According to r2SCAN+rVV10, the etch step CH3Cl(g) → CH3 (on 2 Cu) + Cl (on 4 Cu) (CH3Cl breaking its C-Cl bond) on clean Cu(100) slab (1.01 nm² cell) has a q$_{Bader}$(Cu, reacting atom) at the TS of 0.13 e, a q$_{Bader}$(C, reacting atom) at the TS of -0.03 e and a q$_{Bader}$(Cl, reacting atom) at the TS of -0.47 e.
According to optB88-vdW//rev-vdW-DF2, the dissociation of adsorbed BCl into adsorbed B and Cl on Mo(321) (remark: not checked against measurements) has an energy of reaction with all species adsorbed separately of -0.80 eV.
At the PBEsol level, antipolar orthorhombic (Pbca) ZrO2 with Ti on 6.25% of the cation sites (clamped to the polar phase's (111) plane at -1% biaxial strain, in its own lowest orientation, one quasi-random Zr30Ti2O64 cell) (remark: not checked against measurements) shows a minimum pseudocubic lattice parameter of 4.990 angstrom, a second-longest pseudocubic lattice parameter of 5.041 angstrom and a longest pseudocubic lattice constant of 5.219 angstrom.
According to ωB97M-V/SMD//B3LYP-D4, the hydrolytic scission of the Si–O linkage of Si(OSiH$_3$)$_2$(NH$_2$)-OSiH$_3$, a molecular model of silicon oxynitride, facilitated by H$_3$PO$_4$ in aqueous medium (3 further explicit waters, etchant at 1 mol/L, associative path) (remark: this method missed its lab check) has an overall free-energy barrier ΔG‡ (25 °C, largest climb from the reactants or any earlier minimum) of 30.6 kJ/mol, a base-10 logarithm of the per-bond Eyring rate in s⁻¹ at 25 °C and an etchant concentration of 1 mol L⁻¹ of 7.4 and a per-bond log_10(k$_{TST}$/L mol⁻¹ s⁻¹) at 25 °C in the dilute limit of 7.4.
At the ωB97M-V//r2SCAN+rVV10 level, the reaction OH* + phenol → OPh* + H2O on amorphous Al$_2$O$_3$ surface with an OH density of 7.2 nm⁻² (1.11 nm² cell) (remark: not checked against measurements; one patch of a glass that a learned potential made; other bonds change too; the slab has a lower form) shows a net reaction energy with reactants and products at infinite separation of -0.66 eV and an energy required to desorb the gaseous product of 0.16 eV.
According to r2SCAN+rVV10, a surface Ga atom (bonded to 3 N, and to In of the adsorbate; 0.1 Å above the adsorbate-free surface's top heavy atom) beside reacted InMe3 (split into CH3In (on Ga and N), CH3 (on N) and CH3 (on Ga)) on clean (10-10) surface of GaN (coverage 1.01 per nm²) (remark: other products may be lower) has a d$_{min}$(Ga–N) of 1.94 angstrom, a length of the longest gallium–nitrogen bond of 1.97 angstrom and a Ga–In(ads) bond length of 2.62 angstrom.
According to RPBE//rev-vdW-DF2, SiH$_2$N(CH$_3$)$_2$* dissociation to SiHN(CH$_3$)$_2$* and H* on NiSi(010) with mixed Ni/Si termination (indexed with b < a < c) (remark: not checked against measurements) has an energy of reaction with all species adsorbed separately of -0.43 eV.
According to ωB97X-D3(BJ), an intermediate in the gas-phase ligand metathesis RhCl3 + BH3 → RhHCl2 + BH2Cl (singlet, both breaking and forming bonds present) has a Rh-Cl internuclear distance for the bond broken in going from reactants to products of 2.27 angstrom, a bond order (Mayer) of the Rh–Cl bond broken on going from reactants to products of 0.70, a B-H internuclear distance for the bond broken in going from reactants to products of 1.32 angstrom, a bond order (Mayer) of the B–H bond broken on going from reactants to products of 0.66, a d(Rh–H) for the bond formed by the reaction of 1.80 angstrom and a rhodium-hydrogen bond order from Mayer analysis for the bond that the reaction forms of 0.29.
At the transition-state theory on rev-vdW-DF2//r2SCAN+rVV10 level, the reaction O-H* + Ru(EtCp)2 → O-Ru(EtCp)* + EtCpH (Ru(EtCp)2 = bis(ethylcyclopentadienyl)ruthenium) at a full inhibitor layer of methanesulfonic acid (bound by MeSO3H + OH* → CH3SO3* + H2O; 0.7 per nm²) on methylated amorphous SiO2 (a model of SiOCH), with 2.8 Si-CH3 and 1.4 OH per nm² (1.45 nm² cell, gas at 10 Pa) (remark: not checked against measurements; one patch of a glass that a learned potential made; the slab may have a lower form; with estimated vibrations) shows an Arrhenius E$_a$ of the reaction from the adsorbed state at 250 °C of 2.25 eV, a log10 of the rate constant from the adsorbed state in s⁻¹ at 250 °C of -8.5, a log10(k_−1/s⁻¹) for the reverse step at 250 °C of 7.4, an E$_a$ for desorption of the gaseous product (Arrhenius, 250 °C) of 1.26 eV, a 250 °C desorption rate constant of the gaseous product, as log10(k/s⁻¹) of 7.1 and a log10 of the reaction probability per impingement at T = 250 °C of -22.6.
At the RPBE//rev-vdW-DF2 level, NH$_2$ adsorbed on (0001)-oriented ruthenium after prior adsorption of 1.9 C₅H₅ groups per nm² (1.59 nm² cell) (remark: the same calculation in rev-vdW-DF2 missed its lab check on clean surfaces; the clean surface's cell may differ in width) shows a shift in adsorption energy vs. the clean surface (positive if weaker) of 0.22 eV.
According to DD-r2SCAN, the point defect Co$_\text{Ga}$ in beta-Ga$_2$O$_3$ (space group C2/m) (in its lowest form at each charge) (remark: the spin is unsure; not checked against measurements) has a (0/−) thermodynamic transition level above the valence band edge of 3.04 eV, a pressure dependence of the (0/-1) level above E$_V$, d(E$_T$ − E$_V$)/dP of 42 meV/GPa and a shift per unit pressure of the (0/-1) trap depth measured from the conduction band edge, E$_C$ − E$_T$ of 3 meV/GPa.
At the r2SCAN level, an In atom (bonded to 5 O; 2.80 Å from the defect) at interstitial H (charge -1; as H on metal; nearest metals In at 1.8 Å, In at 2.8 Å, Zn at 3.1 Å, Ga at 3.1 Å and Zn at 3.3 Å) in amorphous InGaZnO$_4$ generated with a cooling rate of 270 K/ps (remark: such values missed their lab check, which had only other elements; a learned potential made the glass; usually not the lowest form at this charge) shows a ¹¹⁵In nuclear quadrupole coupling constant (C_Q) of -312 MHz and an EFG asymmetry parameter η of 0.18.
According to r2SCAN, the single Shockley stacking fault (3,1) on (0001) in SiC (space group P63mc) (4H polytype, Zhdanov numbers counted towards the Si face, repeated every 50 Å) (remark: not checked against measurements; a shift away from the gap comes only from the repetition) has a calculated bandgap narrowing of 0.210 eV, a valence band maximum relative to that of the perfect crystal of -0.003 eV and a conduction band offset relative to the perfect crystal (positive upward) of -0.213 eV.
At the r2SCAN+rVV10 level, an m-ZrO$_2$ (-111) slab in vacuum (P21/c, 6 cation layers) (bare, doped with 1 Al for Zr and 1 interstitial H per 44 Å² cell, dopants in the second cation layer) (remark: not checked against measurements) shows an E$_{sol}$ (from α-Al2O3 and H$_2$O, releasing m-ZrO$_2$) of 0.860 eV per Al and a change in vacuum-level discontinuity on dopant incorporation (surface near the dopants minus remote surface) of 0.16 eV.
According to PBE0-D3(BJ)//ωB97X-D3(BJ), the gas-phase reaction Hf(CH3O)3Cp + Si(O)(OSiH3)2 → Hf(OSi(OSiH3)2(cyclo[CHCHCHCHCH]))(CH3O)3 (second reactant: a molecular model of a silanone, which is an Si=O; surface modeled: silica) (remark: not checked against measurements) has an enthalpy of reaction at 298 K of -251.1 kJ/mol.
At the r2SCAN+rVV10 level, one Pd atom on free-standing monolayer 1H-MoSe2 with O in place of one Se of the upper face (where it lands from above) shows a Pd Bader charge of 0.13 e, a local magnetic moment on the Pd atom from Hirshfeld partitioning of 0.00 μ_B, a total spin magnetic moment of 0 μ_B, a nearest-neighbour Pd–Se distance of 2.39 angstrom and a nearest-neighbour Pd–Mo distance of 2.79 angstrom.
At the PBEsol on r2SCAN geometries level, Si_N at the ISF on the (111) plane in BN (space group F-43m) (charge -1) (remark: not checked against measurements) shows a dopant segregation energy at the site closest to the fault plane, taken from the side of the polar fault with the lower dopant energy, negative values meaning segregation is favored of -0.193 eV.
At the RPBE//r2SCAN+rVV10 level, the reaction Zr(CH3)2* + 2 F* → Zr vacancy + ZrF2(CH3)2(g) at a top Zr atom (originally bonded to already come out onto the surface, 6.4 Å from its site, and has 6 F) on fluorinated monoclinic ZrO$_2$(-111) surface at a F coverage of 18.0 nm⁻² (in a rebuilt form of the surface, 1.33 nm² cell) (remark: not checked against measurements; includes a rearrangement of the surface; the surface has many rebuilt forms, and lower ones may exist; the surface is metastable, as it has a lower form) shows a desorption energy (E$_{des}$) of the etch product of -0.44 eV.
According to r2SCAN-D4/SMD//B3LYP-D4, the Si-Ge bond-breaking step in wet etching of SiGe (modeled by the SiH$_2$(GeH$_3$)-GeH$_3$ cluster) by liquid water (3 further explicit waters, in pure water, associative path) (remark: this method missed its lab check; in ωB97M-V/SMD it lies below a neighboring minimum, so is no barrier from that side) has a Gibbs free energy of the first transition state (Si-O bond formation and 2 H transfers) relative to the separated reactants at 25 °C of 95.3 kJ/mol.
According to PBE0-D3(BJ)//ωB97X-D3(BJ), the gas-phase dissociative ionization e⁻ + PH(iPr) → PH⁺ + iPr + 2 e⁻ (remark: not checked against measurements) has a thermodynamic threshold energy at 0 K of 12.85 eV.
At the RPBE level, a Ru monomer on Ni(100) (remark: the same calculation in r2SCAN+rVV10 missed its lab check on barriers) shows an activation energy for adatom hopping along the easiest direction of 0.848 eV and an exchange-mechanism migration barrier of the adatom at the surface of 0.998 eV.
At the r2SCAN level, a Zn atom (bonded to 4 O; to 5 O without the defect; 2.69 Å from the defect) at an O vacancy (charge +2; the missing O was bonded to 2 Ga and 2 Zn; nearest metals Ga at 2.2 Å, Ga at 2.4 Å, Zn at 2.5 Å, Zn at 2.7 Å and Ga at 3.0 Å) in gallium zinc oxide (amorphous, 5 Ga per 1 Zn) (remark: not checked against measurements; a learned potential made the glass; includes a lasting rearrangement of the glass; without the cell's charged background, about 0.2 eV higher per unit of positive charge; with the core hole its sign may differ) shows a Zn 1s BE shift (initial state only) vs. mean Zn BE of the defect-free film of 0.54 eV and a ΔE$_B$(Zn 1s, initial state) with respect to the same site in the defect-free cell of 0.52 eV.
According to B2GP-PLYP-D3(BJ)//ωB97X-D3(BJ), the gas-phase dissociative ionization e⁻ + CF3C≡CH → CF3CC⁺ (rearranged) + H + 2 e⁻ (parent molecule: 3,3,3-trifluoropropyne) (remark: this method's mean absolute error is over its lab check's limit) has a thermodynamic threshold energy at 0 K of 15.89 eV.
At the LAK on r2SCAN geometries level, an O atom (bonded to 1 Ga and 3 Zn; 2.99 Å from the defect) at interstitial H (charge -1; as H on metal; nearest metals Zn at 1.7 Å, In at 1.9 Å, Zn at 2.8 Å, Zn at 2.9 Å and Zn at 3.2 Å) in amorphous In-Ga-Zn-O (In:Ga:Zn = 1:3:6) (remark: such values missed their lab check; a learned potential made the glass; usually not the lowest form at this charge) shows a ¹⁷O C_Q of 4.26 MHz.